First-principles data

Within r2SCAN, the (111) face of CsCl-type GaIr (space group Pm-3m, cubic) (terminated by half a plane of Ir over Ga) is found to have an outward relaxation of surface Ir atoms relative to the slab center of -0.39 Å.
The (101) face of orthorhombic dibismuth triselenide (space group Pnma, orthorhombic) (terminated by Se over Se) was studied in r²SCAN+rVV10, where its outward relaxation of surface Se atoms relative to the slab center equals -1.21 Å.
Within r2SCAN, the (11-20) face of NdCsO2 (space group P63/mmc, hexagonal) (terminated by NdCsO2 over NdCsO2) is found to have an outward relaxation of surface Cs atoms relative to the slab center of 0.81 Å, an outward relaxation of surface O atoms relative to the slab center of -0.18 Å and an outward relaxation of surface Nd atoms relative to the slab center of -0.27 Å.
Within r2SCAN, the (100) surface of KNaNdNbO5 (space group P4/nmm) (ending in 2 O over KNaNdNbO) is found to have an outward relaxation of surface O atoms relative to the slab center of -0.10 Å.
The (0001) surface of Mg4PdPt2Ag (space group R-3m) (ending in half a plane of Ag over Mg) was studied in r2SCAN, where its outward relaxation of surface Ag atoms relative to the slab center equals -0.27 Å.
Within r2SCAN, the (001) surface of MoSi2-type Zr2Pd (space group I4/mmm) (ending in half a plane of Pd over Zr) is found to have an outward relaxation of surface Pd atoms relative to the slab center of -0.34 Å.
Within r2SCAN, the (100) surface of NdOs4B4 (space group P42/n) (ending in half a plane of Nd over Os) is found to have an outward relaxation of surface Nd atoms relative to the slab center of -0.26 Å.
The (101) face of Cu4Pt (space group I4/m, tetragonal) (terminated by Cu over Cu and Pt) was studied in r2SCAN, where its outward relaxation of surface Cu atoms relative to the slab center equals -0.22 Å.